Calculated properties

Formula; Space group; System; Method; Remark; Result
YbZnSn; P63mc; (10-10) surface, 8.0 Å film; DFT (PBEsol); -; surface energy 1.30 J m⁻²
Bi₂S₂Se; Immm; As incorporated on the Se sublattice, 20% As; MN15; -; "total magnetization of the cell 1 μB; largest atomic spin magnetic moment 0.420 μB"
Pt2CuIn; I4/mmm; -; r²SCAN+SOC; -; formation energy -0.40 eV atom⁻¹
Mg6AgAl; I4/mmm; -; DFT (r2SCAN); -; N(E) within ~0.2 eV of EF 0.328 states/eV per atom
CrRhAs; P-62m; (10-10) surface, 16.6 Å film; DFT (PBEsol); not the ground state; surface energy 1.61 J m⁻²
ZrAu₂; I4/mmm; (110) face, 5.0 Å film; DFT (r2SCAN); -; work function φ 4.25 eV
1T-silicon ditelluride; -; Re incorporated on the Si sublattice, 11.1% Re; r²SCAN+rVV10; -; "unit-cell edge length a 3.824 Å; lattice constant c 6.611 Å; average nearest-neighbor distance at the 6-coordinate dopant site 2.661 Å; ΔV/V (per-atom volumes) -0.615 %"
Mo3As2P; R32; -; RPA@r²SCAN; -; alloy formation enthalpy from the P6̄m2 parent compounds MoP and MoAs 19.68 meV atom⁻¹